When the aqueous cleavage of the Zn-O bond of Zn(OH)(H2O)2-OZn(OH)(H2O)2 (a cluster model of an oxide of In, Ga, Zn or Sn, such as IGZO or ITO) by NH2OH (by its O) (3 further explicit waters, etchant at 1 mol/L, a path on which the metal first binds the new group) is calculated with ωB97M-V/SMD//B3LYP-D4 (remark: this method missed its lab check; includes the metal's uptake of water; the metal may hold too few waters; forms with a further bridge, which can be much lower, were left out), the electronic energy of the second transition state relative to the separated reactants (Zn-O breaks) is -54.1 kJ/mol and the electronic energy of the product complex relative to the separated reactants is -67.5 kJ/mol.
We ran ωB97M-V/SMD//B3LYP-D4 on HF-mediated Si–O bond scission in the SiO2 model cluster Si(OSiH3)2(OH)-OH in water (extra explicit waters: 3, etchant: 1 M, mechanism: associative) (remark: this method missed its lab check) and found that its electronic energy of the second transition state relative to the separated reactants (3 H transfers) is -12.8 kJ/mol and its electronic energy of the third intermediate relative to the separated reactants (adduct) is -44.5 kJ/mol.